compound	case	method	remark	log10 of the forward rate constant in s⁻¹ at 200 °C, per site at unit coverages	log10 of the forward rate constant in s⁻¹ at 300 °C, per site at unit coverages	log10 of the forward rate constant in s⁻¹ at 400 °C, per site at unit coverages	common logarithm of the rate constant of the back reaction in s⁻¹ per site, at 300 °C and unit coverages
reaction Ru(EtCp)(dmpd)* + O* → Ru(dmpd)* + cyclo[C(CH2CH3)CHCH(O)CHCH]* on Ru(10-11)	dmpd: 2,4-dimethylpentadienyl	harmonic transition-state theory on rev-vdW-DF2	this method missed its lab check on barriers; only an estimate, as no saddle converged	-2.1	0.6	2.5	-18.0